According to DFT-r2SCAN, Cs2FrI3Cl6 (C2/m) has a mean distance from Fr to its 8 nearest neighbours of 3.728 Å and a mean distance from Cs to its 8 nearest neighbours of 3.699 Å.